Calculated properties

SnCu6Ge (space group Pmm2) by DFT (PBE) => DOS within ~0.2 eV of E_F 0.272 states/eV per atom
AgLi3Cl3Br (space group I4mm) by HSE06@PBE => computed E_g 3.80 eV